According to rMS-RPBEl, Sb2O2Se (Immm) (at 2 GPa) has a density of states within about 0.2 eV of the Fermi level of 0.084 states/eV per atom. According to DFT (PBEsol), monoclinic CrIr2 (Cm) has a density of states within about 0.2 eV of the Fermi level of 0.812 states/eV per atom. At the PBEsol+SOC level, rhombohedral Ti2Co3Ir (R-3m) shows a density of states within about 0.2 eV of the Fermi level of 1.406 states/eV per atom. At the DFT (r2SCAN) level, Hf6MoSi (Pm-3) shows a density of states within about 0.2 eV of the Fermi level of 1.597 states/eV per atom.